Calculated properties

crystal, space group, system, method, remark, result
ThGeSe, "I4/mmm, tetragonal", -, r²SCAN with spin–orbit coupling, "The undoped crystal's own electrons and holes change the coefficient by 10 μV/K or more up to 10²¹ per cm³ at 300 K, up to 10²¹ at 600 K and up to 10²¹ at 900 K, and the second set's often at heavier doping and lower temperature too. Those values hang on the overlap, and on giving electrons and holes the same relaxation time. r2SCAN can close a real gap", intrinsic carrier concentration at room temperature 4.2e+20 cm^-3; intrinsic carrier concentration at 600 K 4.8e+20 cm^-3; intrinsic carrier concentration at 900 K 5.8e+20 cm^-3
BaYCuS3, Cmcm, -, r2SCAN, -, percentage lattice strain Δa/a at 1% volume dilatation 0.27; percentage b-axis strain at 1% volumetric strain 0.42; percent c-axis strain at 1% volumetric strain 0.31
CuGaI4, "I-4, tetragonal", -, r²SCAN and r²SCAN+rVV10, -, maximum Pockels coefficient r_max 6.65 pm/V; maximum electro-optic figure of merit n³r 72.0 pm/V; maximum electro-optic figure of merit n³r/ε (ε along the field) 12.0 pm/V
scandium chromite, "Pnma, orthorhombic", Cr 2p3/2 XPS peak, r²SCAN+U, -, E_B measured from E_VBM 577.26 eV